Simulation summary

PET-OMat-S (machine-learned potential) gives CoSn₂ (I4/mcm, no. 140) an E_f of -0.07 eV atom⁻¹.

PET-OMAD-S (machine-learned potential) predicts that HgCdS2 (P3m1) has an E_f of -0.41 eV atom⁻¹.

r2SCAN meta-GGA predicts that Sr₃Ti₂GeO₉ (P3̄m1, no. 164) has an E_f of -3.14 eV atom⁻¹.

RPA@r²SCAN predicts that LiCaCoH₆ (F4̄3m, no. 216) has an E_f of -0.40 eV atom⁻¹.

PET-OMAD-S (machine-learned potential) predicts that Ag₄LaY (F4̄3m, no. 216) has an E_f of -0.21 eV atom⁻¹.

SevenNet-l3i5 (machine-learned potential) predicts that LuAgO (P4/nmm, no. 129) has an E_f of -2.06 eV atom⁻¹.

MACE-MPA-0 (machine-learned potential) gives AlPS₄ (I4̄, no. 82) an E_f of -0.56 eV atom⁻¹.

HSE06 hybrid DFT gives Sr₂RuZnO₆ (I4/m, no. 87) an E_f of -1.84 eV atom⁻¹.

DFT-LDA predicts that K₃Cu₃P₂ (R3̄m, no. 166) has an E_f of -0.34 eV atom⁻¹.

DFT-LDA predicts that In₂Al₃N₅ (I4̄m2, no. 119) has an E_f of -1.08 eV atom⁻¹.

DFT (PBEsol) gives Sb₂O₂S (Pnnm, no. 58) an E_f of -0.94 eV atom⁻¹.

DFT-LDA predicts that TiNbMoAl5 (P4/mmm) (remark: doubtful: it includes the strain energy of another functional's geometry) has an E_f of -0.28 eV atom⁻¹.